Computed values

| formula | symmetry | system | method | mean outward shift of the defect site's first shell of neighbours [Å] | largest shift of a host atom [Å] |
|---|---|---|---|---|---|
| β-TaNO | P21/c | neutral O vacancy, 24-atom cell | GGA-PBE | 0.024 | 0.122 |
| AgCu₇O₄ | P2/m, monoclinic | neutral Cu vacancy (site 4 of 4), supercell of 24 atoms | GGA-PBEsol | -0.161 | 0.163 |
| Co₂PSbZr₂ | R3m, rhombohedral | neutral Sb vacancy, supercell of 24 atoms | GGA-PBE | 0.058 | 0.069 |
| Au₂InSbSn₂ | P4̄m2, tetragonal | neutral Sb vacancy, supercell of 24 atoms | GGA-PBEsol | 0.022 | 0.192 |